Computed values

Crystal  Symmetry  System  Method  Remark  Result
FeMn  Pm-3m  (110) surface, 5.9 Å film  GGA-PBEsol  -  work function 5.03 eV
orthorhombic InS  Pnnm  (001) surface, 7.9 Å film  GGA-PBEsol  -  electron affinity 4.31 eV
nickel  -  (111) slab, about 14 Å thick, with iron in place of the outermost nickel  DFT-LDA  -  work function 5.65 eV
zinc silicon nitride(11-20)  R3m  slab thickness = 7.7 Å  HSE06@PBE  -  ionization potential 6.49 eV
InGaNSb  R3m  -  MACE-MPA-0 (machine-learned potential)  -  energy of formation 0.09 eV per atom
YScAlN3  P3m1  neutral Al-on-Y antisite defect, supercell size: 24 atoms, reference: pure elements  PET-OMat-S+D3(BJ) (machine-learned potential)  -  defect formation energy 1.52 eV
SrRu2As2(1 0 0)  I4/mmm  slab thickness = 8.3 Å  GGA-PBEsol  -  work function 4.06 eV
Al2ClF5  I4/mmm  -  vdW-DF-cx  doubtful: it includes the strain energy of another functional's geometry  energy of mixing from AlF3 and AlCl3 in the Pm-3m structure 84.46 meV/atom
InGa2As3(0 1 0)  Imm2  slab thickness = 6.2 Å  SevenNet-0 (machine-learned potential)  -  surface energy 0.48 J/m²
ordered Bi2Se0.5S2Te0.5  Cm  -  PBE+D3(BJ)  -  volume 27.3 Å³ per atom
In4AsP3  P-43m  -  r²SCAN  -  volume 26.4 Å³ per atom
γ-stannous fluoride(0 0 1)  P41212  slab thickness = 12.4 Å  PET-MAD-S 1.6 (machine-learned potential)  -  surface energy 0.12 J/m²
HfNiGeSi(1 0 0)  Pmn21  slab thickness = 5.8 Å  DFT-LDA  -  density of states within about 0.2 eV of the Fermi level 0.591 states/eV per atom
VNbO4  I41md  (110) surface, 9.4 Å film  GGA-PBEsol  -  work function 5.28 eV
hexagonal GST124(10-11)  R-3m  slab thickness = 11.2 Å  r²SCAN  doubtful: it includes the strain energy of another functional's geometry  surface energy 0.21 J/m²
Hf3W3Mo2N8  Pm  -  DFT-LDA  -  density of states within about 0.4 eV of the Fermi level 0.280 states/eV per atom; energy of mixing from W3MoN4 and Hf3MoN4 in the Pmn21 structure -124.8 meV/atom
L1₂-ordered AgPt3  -  -  PET-OMAD-S (machine-learned potential)  -  shear modulus (Hill average) 64.84 GPa; Young's modulus (Hill average) 177.1 GPa; energy of mixing from Pt and Ag in the Fm-3m structure 29.05 meV/atom; Poisson's ratio (Hill average) 0.365; longitudinal speed of sound in a polycrystal 4.025 km/s; transverse speed of sound in a polycrystal 1.854 km/s
magnesium telluride  -  (10-10) slab, about 12 Å thick, with selenium in place of the outermost tellurium  GGA-PBE  -  electron affinity 3.48 eV
ordered In0.2Al0.5Ga0.3N  Pm  -  HSE06@PBE  -  computed band gap 2.57 eV
silver(1 1 1)  -  slab thickness = 4.7 Å  r²SCAN  doubtful  density of states within about 0.2 eV of the Fermi level 0.285 states/eV per atom
ordered Si0.875Ge0.125  P-43m  -  PET-MAD-S 1.6 (machine-learned potential)  -  volume 20.5 Å³ per atom
rocksalt sodium hydride(0 0 1)  -  slab thickness = 7.2 Å  rSCAN  -  computed smallest direct gap 4.678 eV
HfMoP2  Imm2  (010) surface, 3.4 Å film  PET-MAD-S 1.6 (machine-learned potential)  -  surface energy 2.06 J/m²
orthorhombic nickel germanide(1 0 0)  -  slab thickness = 5.4 Å  r²SCAN  doubtful: it includes the strain energy of another functional's geometry  surface energy 1.75 J/m²